DFT results

When CsKPtC2 [P2/c] (2 + 2 superlattice) is calculated with GGA-PBE (remark: doubtful: it includes the strain energy of another functional's geometry), the energy of formation is -0.1 eV/atom. We ran LDA (VWN) on Cs₂HgPbF₆ [P4/mmm, #123] (1 + 1 superlattice) and found that its hole mass (harmonic mean over directions) is 0.485 m_e.